Compound; Symmetry; Case; Functional; Scalar surface stress ½ Tr f (positive if tensile) [N/m]
hexagonal MnSb; -; (10-10) surface plane, Sb termination above 2 Mn; r2SCAN; 0.5
orthorhombic SrPtZn; Pnma; (100) surface plane, Sr termination above Zn; r2SCAN; 1.4
cubic Cu6GaO8; Fm-3m; (100) surface plane, a half-occupied layer of Cu2Ga termination above 2 O; r2SCAN; -0.3
tetragonal HfTi4Bi4; I4/m; (110) surface plane, Bi termination above Ti; r2SCAN; 0.0
TiCuGe; Pnma; (210) surface, ending in Ge over Ti; r2SCAN; 2.7
Sc2S3; Fddd; (103) surface, ending in Sc2S3 over Sc2S3; r2SCAN; 0.9
rhombohedral Zr3Pd4; R-3; (10-11) surface plane, a half-occupied layer of Pd termination above Pd and Zr; r2SCAN; 1.9
orthorhombic BaSn2S5; Pccn; (001) surface plane, Ba termination above 3 S; r2SCAN+rVV10; 0.1